MS-PBEl gives the point defect Cu_Pd (8-fold site) in MgY2Pd3Al4 in P-4m2, #115 (1 of 12 replaced) a density of states N(E) averaged over approximately E_F ± 0.4 eV of 0.565 states/eV per atom.
r²SCAN predicts that a neutral Er vacancy in ErIr2Si2 in I4/mmm (25-atom cell) (remark: doubtful) has a density of states N(E) averaged over approximately E_F ± 0.4 eV of 0.669 states/eV per atom.
r2SCAN+rVV10 predicts that aluminum-site vanadium (site 2 of 2) in D022 NbAl3 (1 of 27 replaced) has a density of states N(E) averaged over approximately E_F ± 0.4 eV of 0.229 states/eV per atom, an electron spin polarization in an energy window around E_F of 36.31 %, a net spin magnetization integrated over the cell of 1.802 μ_B and a max. atomic spin moment m_s of 1.819 μ_B.
revTPSS gives TaNbRu6 in P4/mmm a density of states N(E) averaged over approximately E_F ± 0.4 eV of 1.110 states/eV per atom.
vdW-DF3-opt1 gives the point defect V_Sc^{0} (5-fold site) in Sc8As3PTe3 in R-3m, #166 (30-site supercell) (remark: doubtful: the average over energy may be far from the value at the Fermi level itself, and can even change the other way) a density of states N(E) averaged over approximately E_F ± 0.4 eV of 0.572 states/eV per atom.
LDA predicts that Sr3Pd7Ag2 in C2/m, #12 has a density of states N(E) averaged over approximately E_F ± 0.4 eV of 0.423 states/eV per atom.
PBEsol gives the point defect V_Sc^{0} (next to 12 Cu, 3 Pd and 1 Sc) in Sc3PdCu8 in P3m1, #156 (36-site supercell) a density of states N(E) averaged over approximately E_F ± 0.4 eV of 0.610 states/eV per atom.
optB88-vdW gives the point defect Sn_Ge in ordered Si1.5Ge0.5C in P2, #3 (1 of 4 replaced) a density of states N(E) averaged over approximately E_F ± 0.4 eV of 0.106 states/eV per atom.
PBEsol gives the point defect V_Au^{0} in Pd2AuSe3 in P-3m1, #164 (36-site supercell) a density of states N(E) averaged over approximately E_F ± 0.4 eV of 0.416 states/eV per atom.
r²SCAN gives Y3PtPd2Sn3 in P31m, #157 a density of states N(E) averaged over approximately E_F ± 0.4 eV of 0.352 states/eV per atom.
rev-vdW-DF2 gives CaIr2Ge2 in I4/mmm a density of states N(E) averaged over approximately E_F ± 0.4 eV of 0.298 states/eV per atom.
BEEF-vdW gives the point defect Ru_Ti in TiAu4 in C2/m, #12 (1 of 6 replaced) a density of states N(E) averaged over approximately E_F ± 0.4 eV of 0.731 states/eV per atom, a net spin magnetization integrated over the cell of 0.001 μ_B and a max. atomic spin moment m_s of 0.001 μ_B.
TASK predicts that the point defect Mn_Pt (5-fold site) in MoPt2Si3 in Pmc21, #26 (25% Mn-doped) has a density of states N(E) averaged over approximately E_F ± 0.4 eV of 0.234 states/eV per atom, an electron spin polarization in an energy window around E_F of -22.81 %, a net spin magnetization integrated over the cell of 3.107 μ_B and a max. atomic spin moment m_s of 3.413 μ_B.
r²SCAN predicts that Y3Si4 in Cmcm has a density of states N(E) averaged over approximately E_F ± 0.4 eV of 0.337 states/eV per atom.
HISS predicts that Mg2ZnGa9 in P4/mmm has a density of states N(E) averaged over approximately E_F ± 0.4 eV of 0.297 states/eV per atom.
optB86b-vdW gives SnTe2 in P63mc, #186 a density of states N(E) averaged over approximately E_F ± 0.4 eV of 0.541 states/eV per atom.